DFT results

Calculations on an O atom (bonded to 2 Ga and 1 Zn; 2.90 Å from the defect) at an O vacancy (charge 0; the missing O was bonded to 1 In, 2 Ga and 1 Zn; nearest metals Ga at 1.6 Å, In at 2.1 Å, Ga at 2.2 Å, Zn at 2.5 Å and Ga at 2.9 Å) in low-density amorphous InGaZnO₄ (4.75 g/cm³) with HSE06 on r2SCAN geometries (remark: such values missed their lab check; a learned potential made the glass) yield a C_Q (e²qQ/h) of ¹⁷O of 5.85 MHz.
Calculations on the substitutional Ru-P pair (both on Cu sites) in Cu (No. 225) (108 atoms in the defect-free supercell) with PBEsol on rescaled r2SCAN geometries (remark: not checked against measurements; only an order of magnitude, with no vibrational entropy) yield a base-10 logarithm of the mass-action constant for pair formation at 100 °C (dilute solution, concentrations per host atom) of 6.1 and a base-10 logarithm of the mass-action constant for pair formation at 400 °C (dilute solution, concentrations per host atom) of 3.9.
With HSE06, we obtain for O-site N (N_O) in wurtzite OZn (charge +1, spin 1, about C1 symmetry, nucleus: N with 4 Zn at 2.01 to 2.25 Å, part of the defect and with the most spin) (remark: this charge is never the stable one) a nitrogen-14 hyperfine interaction tensor eigenvalue closest to zero of -19.2 MHz, a principal component of A(¹⁴N) with the second-largest magnitude of 31.1 MHz, a ¹⁴N hyperfine A-tensor eigenvalue with the largest absolute value of 34.3 MHz and a core contribution to A_iso(¹⁴N) of -35.3 MHz.
Calculations on the reaction Ti(acac)2* + Hacac(g) → Ti(acac)3* + H* (on O) at a top Ti atom (originally bonded to 5 O) on (110) face of rutile TiO₂ without adsorbates (surface unit cell of 1.15 nm²) with HSE06-D3(BJ)//r2SCAN+rVV10 (remark: not checked against measurements; a state may be metastable; crowded by its periodic images; sensitive to the slab's thickness) yield a reaction energy ΔE for taking up the ligand of -1.17 eV.
With r2SCAN+rVV10//rev-vdW-DF2, we obtain for the reaction AlCl2I* → AlClI* + Cl* on Al-terminated Al3Ti(110) (remark: this method puts whole depositions too far uphill) a ΔrE for separately adsorbed species of 0.17 eV.
With HISS, we obtain for O vacancy near the amorphous Al₂O₃/amorphous InGa₃Zn₂O₈ interface (mixed Al/Ga/Zn coordination (1/1/1), 0.3 Å inside a-InGa₃Zn₂O₈ from interface 1, EF at the top of the a-InGa₃Zn₂O₈ valence band, μ set by molecular O₂) (remark: one site in one model; not converged with the cell's size; not checked against measurements) a defect formation energy E_f for q = +1 of 0.92 eV.
With r2SCAN, we obtain for the Σ43 (335)[1-10] symmetric tilt grain boundary in fluorite CoSi2 (remark: may include another fault beside the boundary; a lower structure may exist; may depend on the cell's size) a maximum interstitial hole radius (hole center to nearest nucleus) of 2.29 angstrom.
With DD-r2SCAN, we obtain for Si on Ga's site next to a vacancy of In in CuAu-I ordered InGaAs2 (P-4m2) (an ordered alloy, in its lowest form at each charge) (remark: not checked against measurements) a V_rel (q = 0) of -27.0 Å3, a biaxial strain coefficient of the formation energy, (001) plane, tensile strain positive, charge state q = 0 of 214 meV/%, a lower limit over orientations of the formation energy vs. tensile strain slope, [100] uniaxial stress in the tetragonal setting, charge 0 of 92 meV/% and an upper limit over orientations of the formation energy vs. tensile strain slope, [100] uniaxial stress in the tetragonal setting, charge 0 of 118 meV/%.
Calculations on an inhibitor layer of HCOOH (bound by HCOOH → CHO2* + ½ H2) on clean Mo(110) (1.54 nm² surface unit cell) with r2SCAN+rVV10 (remark: this method missed its lab check on layers' densities and losses; the full layer is bonded otherwise than a lone molecule) yield a reaction energy per added molecule from 6.5 to 7.2 per nm² of -2.11 eV and a reaction energy per added molecule from 7.2 to 7.8 per nm² of 0.31 eV.
With r2SCAN on r2SCAN+rVV10 geometries, we obtain for the reaction Si-O + NH3 → Si-NH2 + H-O of one molecule with one Si-O bond in BPSG oxide with atomic ratios B/Si = 3/14 and P/Si = 2/14 (simulation cell Si₂₈B₆P₄O₇₅) (mean value for 3 representative bonds) (remark: the same calculation in r2SCAN+rVV10 missed its lab check on reaction energies; the glass is a bond-switching model) a reaction energy relative to the gas-phase molecule and the pristine glass (negative = exothermic) of 1.02 eV.
Calculations on an isolated Ar⁰–Pb⁰ atom pair (lowest electronic state obtained, classical binary collision, repulsive part of the potential only, energy in the centre-of-mass frame) with scalar-relativistic Hartree-Fock (remark: not checked against measurements) yield a momentum transfer cross-section σmt at a collision energy of 100 eV of 5.01 Å², a momentum transfer cross-section σmt at a collision energy of 300 eV of 2.98 Å², a momentum transfer cross-section σmt at a collision energy of 1000 eV of 1.57 Å² and a momentum transfer cross-section σmt at a collision energy of 3000 eV of 0.804 Å².
Calculations on CH₃CH₂CH₂* → CH₃CH₂CH* + H* on Co(0001) with harmonic transition-state theory on r2SCAN+rVV10//rev-vdW-DF2 (remark: the same calculation in rev-vdW-DF2 missed its lab check on barriers) yield a log10(k1/s⁻¹), forward step, T = 200 °C of 7.1, a log10(k1/s⁻¹), forward step, T = 300 °C of 8.2, a log10(k1/s⁻¹), forward step, T = 400 °C of 9.0 and a log10(k_rev/s⁻¹) at 300 °C, per site at unit coverages of 7.9.
With HSE06-D3(BJ)//r2SCAN+rVV10, we obtain for the reaction Hf* + 4 CF3COOH(g) → Hf vacancy holding 4 H + Hf(CF3COO)4(g) at a top Hf atom (originally bonded to 5 O) on amorphous HfO₂ with an unpassivated surface (surface unit cell of 1.19 nm²) (remark: r2SCAN+rVV10 missed its lab check on which materials etch; one patch of a glass that a learned potential made) an overall reaction energy per atom removed of -2.85 eV.
Calculations on a free-standing 0.77 nm thick (100) film of NiSi (Pnma) (12 atomic layers, both faces Si-terminated and cut 0.87 Å above the next Ni layer, with 5.4 F atoms/nm² adsorbed in an ordered layer on the top face, 300 K, current along [010], by projection on atomic spheres) with r2SCAN yield a fraction of the ballistic conductance carried by the adsorbed F atoms of 0.7 %, a layer-resolved ballistic conductance fraction (layer 1 from the top, Si plane) of 2.3 %, a layer-resolved ballistic conductance fraction (layer 2 from the top, Ni plane) of 16.9 %, a layer-resolved ballistic conductance fraction (layer 3 from the top, Ni plane) of 10.3 %, a layer-resolved ballistic conductance fraction (layer 4 from the top, Si plane) of 2.8 % and a layer-resolved ballistic conductance fraction (layer 5 from the top, Si plane) of 3.0 %.
With ωB97M(2)//PBE0-D3(BJ), we obtain for the gas-phase reaction PH2(NEt2) → PH3 + EtN=CHMe (remark: not checked against measurements) a one-step enthalpy of the transition state relative to the reactants at 298 K of 330.9 kJ/mol.
With r2SCAN with HSE06 band edges, we obtain for Ag in an interstitial position (Agᵢ) in CuAu-ordered Ga₀.₅Al₀.₅As (No. 115) (chemically ordered alloy) (remark: a lower state may be missing) a most positive stable charge of 1 e.